Computed values

With r2SCAN molecular dynamics, we obtain for the recoil ejection of N from the surface of NH$_2$- and NH-containing a-Si$_3$N$_4$ in a rearranged atomic configuration (kick along the outward normal to the N atom, which has 3 N-Si bonds to the surface and lies 2.80 Å below the highest atom, 1.16 nm² cell at 0 K) (remark: not checked against measurements; a learned potential made the glass) an outward kinetic energy left to the N once it has escaped (estimated after a recoil of 11.79 eV) of 0.50 eV and an outward kinetic energy left to the N once it has escaped (estimated after a recoil of 13.94 eV) of 2.94 eV.